First-principles data

Calculations on a C atom (in C4H13HfN2O; bonded to 3 H and N; C-N 1.47 Å; one of 3 alike) of the adsorbed product of the step O-Hf(C5H5)(NMe2)2* + H2O → O-Hf(NMe2)2(OH)* + CpH (earlier: HfCp(NMe2)3 binds at O-H and loses NMe2 as HNMe2) on (101) face of alpha-cristobalite SiO2 carrying 4.9 hydroxyls per square nanometre as single silanols (surface coverage 0.61 nm⁻²) with r²SCAN on r²SCAN+rVV10 geometries (remark: the product may have lower forms) yield a Bader charge of C (ground state) of 0.33 e, a Bader charge of C (with the core hole, counting its charge) of -0.77 e, an adsorbate's gain of Bader electrons with the core hole (which overstates the charge transfer) of 0.10 and a range of the initial-state C 1s shifts over the like atoms (highest less lowest) of 0.11 eV. With r²SCAN on r²SCAN+rVV10 geometries, we obtain for a C atom (in C5HF6O2; bonded to H and 2 C) of reacted hexafluoroacetylacetone (enol) (split into C5HF6O2 (on Mo) and H (on O)) on O(2×1)/Mo(110) with threefold-hollow adsorption at θ_O = 0.5 (surface coverage 0.89 nm⁻²) (remark: other products may be lower) a Bader charge of C (ground state) of 0.07 e, a Bader charge of C (with the core hole, counting its charge) of -1.25 e and an adsorbate's gain of Bader electrons with the core hole (which overstates the charge transfer) of 0.80. Calculations on a C atom (in CH3; bonded to 3 H, and to 3 Ru of the surface) of the adsorbed product of the step OMe* → O* + CH3* (earlier: OMe is adsorbed alone) on clean Ru(0001) (surface coverage 0.99 nm⁻²) with r²SCAN on r²SCAN+rVV10 geometries (remark: the product may have lower forms) yield a Bader charge of C (ground state) of -0.40 e, a Bader charge of C (with the core hole, counting its charge) of -1.20 e and an adsorbate's gain of Bader electrons with the core hole (which overstates the charge transfer) of 0.68. Calculations on a C atom (bonded to 3 H and Al, and to Al of the surface; one of 2 alike) of intact adsorbed AlMe2(OiPr) on bare α-Al2O3(0001) (coverage 0.73 per nm²) with r²SCAN on r²SCAN+rVV10 geometries (remark: at best metastable, as a reacted form is lower) yield a Bader charge of C (ground state) of -0.83 e, a Bader charge of C (with the core hole, counting its charge) of -1.41 e, an adsorbate's gain of Bader electrons with the core hole (which overstates the charge transfer) of 0.16 and a range of the initial-state C 1s shifts over the like atoms (highest less lowest) of 0.15 eV. With r²SCAN on r²SCAN+rVV10 geometries, we obtain for a C atom (in C9H24HfN3O3; bonded to 2 H, N and C; one of 2 alike) of the adsorbed product of the step O-Hf(NEtMe)3* + O3 → O-Hf(NEtMe)2(NMeCHMe-OOOH)* (earlier: Hf(NEtMe)4 binds at O-H and loses NEtMe as HNEtMe) on hydroxylated monoclinic HfO2(-111), with 2.3 terminal OH and 2.3 bridging OH per nm² (coverage 0.76 per nm²) (remark: the product may have lower forms) a Bader charge of C (ground state) of 0.45 e, a Bader charge of C (with the core hole, counting its charge) of -0.71 e, an adsorbate's gain of Bader electrons with the core hole (which overstates the charge transfer) of 0.15 and a range of the initial-state C 1s shifts over the like atoms (highest less lowest) of 0.18 eV.